Computed values

1. amorphous SiO2 with 1.4 free OH per nm², one impact of a neutral 50 eV Ar atom, incident at 75° from the normal, on a line that passes 1.57 Å from O 0.6 Å below the top and 1.87 Å from O 0.4 Å below the top, slab at 0 K: r²SCAN molecular dynamics (remark: not checked against measurements; one trajectory, not a mean; a learned potential made the glass) kinetic energy of the scattered Ar 39.77 eV, percentage of initial kinetic energy retained by the reflected argon 79.5 %, angle between the outgoing direction of the reflected Ar and the surface normal 72 degrees, angle through which the reflected Ar projectile is deflected from its original direction 33 degrees
2. Si(100)-(2×1), with one Br on each dimer atom, one impact of a neutral 25 eV Ar atom, incident along the normal, aimed at a point 0.1 Å from the highest atom, which is Br, on a line that passes 0.10 Å from Br 2.1 Å above the top and 0.70 Å from Si at the top, slab at 0 K: r²SCAN molecular dynamics (remark: not checked against measurements; one trajectory, not a mean) kinetic energy of the scattered Ar 4.60 eV, percentage of initial kinetic energy retained by the reflected argon 18.4 %, angle between the outgoing direction of the reflected Ar and the surface normal 13 degrees, angle through which the reflected Ar projectile is deflected from its original direction 167 degrees
3. graphite(0001), one impact of a neutral 14 eV Ar atom, incident at 60° from the normal, on a line that passes 1.80 Å from C at the top and 0.95 Å from C at the top, slab at 0 K: r²SCAN molecular dynamics (remark: not checked against measurements; one trajectory, not a mean) kinetic energy of the scattered Ar 9.61 eV, percentage of initial kinetic energy retained by the reflected argon 68.7 %, angle between the outgoing direction of the reflected Ar and the surface normal 66 degrees, angle through which the reflected Ar projectile is deflected from its original direction 54 degrees
4. (2×1)-reconstructed Si0.5Ge0.5(100) surface with every dimer atom capped by a single Cl, one impact of a neutral 25 eV Ar atom, incident along the normal, aimed at a point 0.1 Å from the middle of the widest gap between the top atoms, on a line that passes 1.85 Å from Ge 1.2 Å below the top and 0.23 Å from Ge 2.5 Å below the top, slab at 0 K: r²SCAN molecular dynamics (remark: not checked against measurements; one trajectory, not a mean) kinetic energy of the scattered Ar 2.66 eV, percentage of initial kinetic energy retained by the reflected argon 10.6 %, angle between the outgoing direction of the reflected Ar and the surface normal 4 degrees, angle through which the reflected Ar projectile is deflected from its original direction 176 degrees
5. pristine Cu(111), one impact of a neutral 15 eV Ar atom, normal incidence, aimed 0.1 Å from the topmost Cu atom, impact parameters 0.10 Å to top-layer Cu and 1.36 Å to Cu lying 2.1 Å below the top, slab temperature 0 K: r²SCAN molecular dynamics (remark: not checked against measurements; one trajectory, not a mean) kinetic energy of the scattered Ar 2.47 eV, percentage of initial kinetic energy retained by the reflected argon 16.5 %, angle between the outgoing direction of the reflected Ar and the surface normal 11 degrees, angle through which the reflected Ar projectile is deflected from its original direction 169 degrees
6. bare monoclinic HfO2(-111) slab, one impact of a neutral 50 eV Ar atom, incident along the normal, aimed at a point 0.1 Å from the highest atom, which is O, on a line that passes 0.10 Å from O at the top and 1.82 Å from Hf 0.9 Å below the top, slab at 0 K: r²SCAN molecular dynamics (remark: not checked against measurements; one trajectory, not a mean) kinetic energy of the scattered Ar 1.39 eV, percentage of initial kinetic energy retained by the reflected argon 2.8 %, angle between the outgoing direction of the reflected Ar and the surface normal 22 degrees, angle through which the reflected Ar projectile is deflected from its original direction 158 degrees
7. Si3N4 (amorphous, rearranged, with NH2 and NH), one impact of a neutral 25 eV Ar atom, incident along the normal, aimed at a point 0.1 Å from the highest Si atom, on a line that passes 0.60 Å from H 0.7 Å above the top and 0.66 Å from N at the top, slab at 0 K: r²SCAN molecular dynamics (remark: not checked against measurements; the total energy wasn't well conserved; one trajectory, not a mean; a learned potential made the glass) kinetic energy of the scattered Ar 1.71 eV, percentage of initial kinetic energy retained by the reflected argon 6.8 %